Computed values

the nonpolar orthorhombic Pbcn polymorph of HfO2 at an Si cation fraction of 6.25% (in-plane cell vectors of the polar phase's (001) plane scaled by 0% biaxial strain, own orientation of lowest energy, one special quasi-random Hf30Si2O64 cell) was studied in PBEsol (remark: not checked against measurements), where its relative energy with respect to the ferroelectric Pca2_1 film equals 70.2 meV per formula unit. Within LDA, antipolar orthorhombic (Pbca) ZrO2 with Ce on 6.25% of the cation sites (clamped to the polar phase's (001) plane at -3% biaxial strain, in its own lowest orientation, one quasi-random Zr30Ce2O64 cell) (remark: not checked against measurements) is found to have a relative energy with respect to the ferroelectric Pca2_1 film of -82.2 meV per formula unit. non-polar orthorhombic (Pbcn) HfO2 (clamped to the polar phase's (001) plane at -3% biaxial strain, in its own lowest orientation) was studied in r²SCAN+rVV10 (remark: not checked against measurements), where its relative energy with respect to the ferroelectric Pca2_1 film equals -5.7 meV per formula unit. antipolar Pbca-HfO2 with 6.25% of the host cations replaced by titanium (in-plane cell vectors of the polar phase's (001) plane scaled by -3% biaxial strain, own orientation of lowest energy, one special quasi-random Hf30Ti2O64 cell) was studied in PBEsol (remark: not checked against measurements), where its relative energy with respect to the ferroelectric Pca2_1 film equals -86.8 meV per formula unit. Within r²SCAN+rVV10, polar orthorhombic (Pca21) Hf0.5Zr0.5O2 with Gd on 6.25% of the cation sites and compensating vacancies on 1.56% of the O sites (clamped to the polar phase's (001) plane at +3% biaxial strain, in its own lowest orientation, one quasi-random Hf15Zr15Gd2O63 cell) (remark: not checked against measurements) is found to have a relative energy with respect to the ferroelectric Pca2_1 film of -24.7 meV per formula unit. Within r²SCAN+rVV10, Hf0.5Zr0.5O2 (polar orthorhombic Pca2₁) doped with Ga on 6.25% of the cation sublattice and charge-balanced by vacancies on 1.56% of O sites (in-plane cell vectors of the polar phase's (001) plane scaled by -3% biaxial strain, own orientation of lowest energy, one special quasi-random Hf15Zr15Ga2O63 cell) (remark: not checked against measurements) is found to have a relative energy with respect to the ferroelectric Pca2_1 film of -59.0 meV per formula unit. ZrO2 (polar orthorhombic Pca2₁) doped with Mg on 3.12% of the cation sublattice and charge-balanced by vacancies on 1.56% of O sites (in-plane cell vectors of the polar phase's (111) plane scaled by -1% biaxial strain, own orientation of lowest energy, one special quasi-random Zr31MgO63 cell) was studied in PBEsol (remark: not checked against measurements), where its relative energy with respect to the ferroelectric Pca2_1 film equals 0.0 meV per formula unit. Within LDA, ZrO2 (polar orthorhombic Pca2₁) doped with Y on 6.25% of the cation sublattice and charge-balanced by vacancies on 1.56% of O sites (in-plane cell vectors of the polar phase's (001) plane scaled by +3% biaxial strain, own orientation of lowest energy, one special quasi-random Zr30Y2O63 cell) (remark: not checked against measurements) is found to have a relative energy with respect to the ferroelectric Pca2_1 film of -22.3 meV per formula unit. Within HSE06 on r²SCAN+rVV10 geometries, P42/nmc-phase HfO2 with 3.12% O-site vacancies left uncompensated (pseudomorphic to the polar phase's (111) plane biaxially strained by -2%, adopting its own minimum-energy orientation, Hf32O62 cell) (remark: the same calculation in r2SCAN+rVV10 missed its lab check; the tetragonal cell is distorted, and is tetragonal only on average) is found to have a relative energy with respect to the ferroelectric Pca2_1 film of 9.7 meV per formula unit. Within r²SCAN+rVV10, the polar Pca2₁ phase of Hf0.5Zr0.5O2 with 6.25 cat.% Ti (in-plane cell vectors of the polar phase's (001) plane scaled by -2% biaxial strain, own orientation of lowest energy, one special quasi-random Hf15Zr15Ti2O64 cell) (remark: not checked against measurements) is found to have a relative energy with respect to the ferroelectric Pca2_1 film of -20.4 meV per formula unit. antipolar orthorhombic (Pbca) Hf0.5Zr0.5O2 with Ge on 6.25% of the cation sites (clamped to the polar phase's (001) plane at -2% biaxial strain, in its own lowest orientation, one quasi-random Hf15Zr15Ge2O64 cell) was studied in PBEsol (remark: not checked against measurements), where its relative energy with respect to the ferroelectric Pca2_1 film equals -10.8 meV per formula unit. Within r²SCAN+rVV10, P42/nmc tetragonal HfO2, Ba on 3.12% of cation sites, compensating O vacancies on 1.56% of O sites (in-plane cell vectors of the polar phase's (111) plane scaled by -3% biaxial strain, own orientation of lowest energy, one special quasi-random Hf31BaO63 cell) (remark: this method missed its lab check; the tetragonal cell is distorted, and is tetragonal only on average) is found to have a relative energy with respect to the ferroelectric Pca2_1 film of 14.5 meV per formula unit. HfO2 (polar orthorhombic Pca2₁) doped with Al on 6.25% of the cation sublattice and charge-balanced by vacancies on 1.56% of O sites (in-plane cell vectors of the polar phase's (001) plane scaled by 0% biaxial strain, own orientation of lowest energy, one special quasi-random Hf30Al2O63 cell) was studied in PBEsol (remark: not checked against measurements), where its relative energy with respect to the ferroelectric Pca2_1 film equals 0.0 meV per formula unit. Within r²SCAN+rVV10, ZrO2 in the polar orthorhombic Pca2_1 phase (epitaxially strained to the (001) plane of the polar phase at -2% biaxial strain, in its own lowest-energy orientation) (remark: not checked against measurements) is found to have a relative energy with respect to the ferroelectric Pca2_1 film of -23.3 meV per formula unit. Within PBEsol, Y-doped antipolar orthorhombic Pbca Hf0.5Zr0.5O2 with 6.25% Y on the cation sites and 1.56% charge-compensating O vacancies on the O sites (in-plane cell vectors of the polar phase's (111) plane scaled by -1% biaxial strain, own orientation of lowest energy, one special quasi-random Hf15Zr15Y2O63 cell) (remark: not checked against measurements) is found to have a relative energy with respect to the ferroelectric Pca2_1 film of -10.4 meV per formula unit. tetragonal (P42/nmc) Hf0.5Zr0.5O2 with Si on 6.25% of the cation sites (clamped to the polar phase's (001) plane at -2% biaxial strain, in its own lowest orientation, one quasi-random Hf15Zr15Si2O64 cell) was studied in r²SCAN (remark: the same calculation in r2SCAN+rVV10 missed its lab check; the tetragonal cell is distorted, and is tetragonal only on average), where its relative energy with respect to the ferroelectric Pca2_1 film equals -40.9 meV per formula unit.